Computed values

defect complex of an oxygen vacancy and an added hydrogen atom near the a-HfO2/a-In3GaZn2O8 heterointerface, 5.1 Å into the amorphous HfO2 from interface 1 / HSE (remark: one site in one model; one charge is only metastable; the passivant doesn't stay bonded at the defect; this method missed its lab check) / +3/+1 trap level above the valence band edge of amorphous In3GaZn2O8 2.48 eV
O vacancy decorated with 2 H atoms near the amorphous Al2O3/amorphous In3GaZn2O8 interface, 0.4 Å into the amorphous In3GaZn2O8 from interface 1 / TASK (remark: one site in one model; one charge is only metastable; the glass itself may hold the carrier; the passivant doesn't stay bonded at the defect; includes a wider rearrangement of the stack; the same calculation in HSE06 missed its lab check) / +4/+3 trap level above the valence band edge of amorphous In3GaZn2O8 2.98 eV / +3/+2 trap level above the valence band edge of amorphous In3GaZn2O8 -0.61 eV